DFT results

## Zr2SeTe3 [P3m1]
r2SCAN results
density of states N(E) averaged over approximately EF ± 0.4 eV: 0.248 states/eV per atom